First-principles data

K2LiMnO4 (space group C2/m), temp. 300 K by r²SCAN+U -> grain-interior phonon thermal conductivity parallel to a at 100 nm grain size 1.5 W m-1 K-1, κL ∥ b (within one 100 nm grain) 1.2 W m-1 K-1, intragrain lattice thermal conductivity along c for a grain size of 100 nm 1.1 W m-1 K-1
ZrTi2Ni9 (space group R-3m) by r2SCAN -> a-axis thermal pressure coefficient at 300 K 5.8 MPa/K, b-axis thermal pressure coefficient at 300 K 5.8 MPa/K, thermal pressure slope ∂Pth/∂T along c at 300 K 6.3 MPa/K
II-Ni4Nb2O9, Nb 3d5/2 core electrons by HSE06 -> binding energy below the valence band edge 203.57 eV
Cs2NaCrF6 (space group R-3m) by r²SCAN+U -> single-axis rms displacement u_rms (Cs, 298 K) 0.124 Å, single-axis rms displacement u_rms (Na, 298 K) 0.113 Å, single-axis rms displacement u_rms (Cr, 298 K) 0.092 Å, single-axis rms displacement u_rms (F, 298 K) 0.128 Å
K4Na2SbAs (space group P-6m2) by r²SCAN+rVV10 -> constant-volume specific heat (Cv, 298 K) 0.488 J g⁻¹ K⁻¹
MgHgTe2 (space group Pmn21) by r²SCAN and r²SCAN+rVV10 -> total (electronic + ionic) dielectric constant 12.7
Y4C7 (space group P21/c), electrons by HSE06 + spin-orbit coupling -> S at carrier concentration 1e+18 cm⁻³ and T = 600 K -211 uV/K, S at carrier concentration 1e+19 cm⁻³ and T = 600 K -270 uV/K, S at carrier concentration 1e+20 cm⁻³ and T = 600 K -111 uV/K
MnGe2O6 (space group P42/mnm), at 300 K by r²SCAN+U -> grain-interior phonon thermal conductivity parallel to a at 100 nm grain size 18 W m-1 K-1, κL ∥ b (within one 100 nm grain) 18 W m-1 K-1, intragrain lattice thermal conductivity along c for a grain size of 100 nm 22 W m-1 K-1
Cd5Te4S (space group R3m), temp. 300 K by r²SCAN+rVV10 -> κL,a 3.2 W m-1 K-1, lattice thermal conductivity along the b axis 3.2 W m-1 K-1, phonon thermal conductivity parallel to c 2.9 W m-1 K-1
Hg2CdS3 (space group Cc), holes by r²SCAN + spin-orbit coupling (remark: The undoped crystal's own electrons and holes change the coefficient by 10 μV/K or more up to 10¹⁹ per cm³ at 600 K and up to 10¹⁹ at 900 K, and the second set's often at heavier doping and lower temperature too. Those values, of which some even have their sign reversed, hang on the gap, and on giving electrons and holes the same relaxation time. r2SCAN usually makes a gap too narrow. HSE06 gives these bands a gap of 0.94 eV) -> S at carrier concentration 1e+18 cm⁻³ and T = 300 K 566 uV/K, S at carrier concentration 1e+19 cm⁻³ and T = 300 K 372 uV/K, S at carrier concentration 1e+20 cm⁻³ and T = 300 K 192 uV/K, S at carrier concentration 1e+21 cm⁻³ and T = 300 K 58 uV/K
Cs2BaThS4 (space group P2/m) by r²SCAN+rVV10 -> constant-volume specific heat (Cv, 298 K) 0.250 J g⁻¹ K⁻¹
Ba2LaNbO6 (space group C2/m), holes by r²SCAN + spin-orbit coupling -> S at carrier concentration 1e+18 cm⁻³ and T = 300 K 756 uV/K, S at carrier concentration 1e+19 cm⁻³ and T = 300 K 558 uV/K, S at carrier concentration 1e+20 cm⁻³ and T = 300 K 360 uV/K, S at carrier concentration 1e+21 cm⁻³ and T = 300 K 168 uV/K
In2SbP (space group P-4m2) by HSE06 -> high-frequency dielectric constant 11.9, refraction index 3.45, birefringence magnitude 0.012, reflectance in the transparent region below the gap 0.303, electronic polarizability αe 22.3 Å³ per formula unit
NaCaIrH6 (space group F-43m) by r2SCAN -> frequency of the strongest IR mode 1757 cm⁻¹, integrated molar absorption coefficient of the strongest IR band 4622 km/mol, sum of infrared (IR) band intensities 5403 km/mol, highest polar LO phonon frequency 1822 cm⁻¹
Ba3(BO3)P (space group P63/mmc) by r2SCAN -> √⟨u_c²⟩ of O at 298 K 0.139 Å, r.m.s. amplitude of thermal vibration of O transverse to the c-axis at T = 298 K 0.085 Å
MgZnS2 (space group Pmc21), temp. 600 K by r2SCAN -> lattice thermal conductivity 6.3 W m-1 K-1, isotopically pure lattice thermal conductivity 6.4 W m-1 K-1, phonon thermal conductivity for a grain size of 100 nm 3.8 W m-1 K-1, thermal diffusivity due to phonons 3.3 mm²/s, CV/V 1.90 MJ/(m³ K), specific-heat-weighted anharmonic phonon linewidth in percent of frequency 2.5